According to r²SCAN, Zn2HfTiN4 (Pc, no. 7) has a density ρ of 7.54 g/cm3 and a cohesive energy per atom of 5.23 eV per atom.
At the r²SCAN, static, by perturbation theory level, NaZnAsS4 (I-4, no. 82) shows a static powder d_eff of 16.05 pm/V and a maximum static SHG coefficient for parallel polarizations of 21.93 pm/V.
At the r²SCAN level, BaLa4O6 (Cmcm, no. 63) shows a ΔHf of -3.24 eV per atom.
According to a calculation of effective masses (r²SCAN on HSE06's structure, without spin-orbit coupling), Zn2BeSe2Br2 (P-4m2) has an abs(Ec↑ − Ec↓) of 0.00 eV, a vertical energy gap from the conduction band edge to the next band up of 0.26 eV, a closest approach in energy of the top valence band to the next lower band around the VBM of 0.00 eV, a minimum eigenvalue of the hole effective-mass tensor of 1.07 mₑ, an energy separation between the VBM and the opposite-spin valence band edge of 0.00 eV and a VB1–VB2 splitting at the VBM of 0.00 eV.
According to r²SCAN+rVV10, GaAsSe (P-3m1) has a bulk modulus of 33 GPa.
At the r²SCAN+rVV10 level, BiIn2Te4 (I4/m, no. 87) shows a cell volume per atom of 35.8 Å3/atom.
According to r²SCAN, GaAl2F7 (Pmc21, no. 26) has a cell volume per atom of 12.2 Å3/atom.
According to r²SCAN+rVV10, from the optical spectrum, Ca2LaY5Te8 (C2/m) has a plasma frequency of the conduction electrons of 4.21 eV.
At the r²SCAN level, MgAg4 (I4/m, no. 87) shows a ρ(300 K) of 2.9 μΩ-cm.
According to GGA-PBEsol, MgIr2P2 (P3221, no. 154) has a cell volume per atom of 16.8 Å3/atom.
According to the Bethe-Salpeter equation for an X-ray absorption spectrum (on r²SCAN's bands), Rb3LiCl4 (R-3c, no. 167) (element: Li) has a BSE absorption cross-section at the first Li K-edge peak of 7.40 Mb.
According to r²SCAN+rVV10, NbO2I (Cm, no. 8) has a net spin moment of 0.00 μB per atom.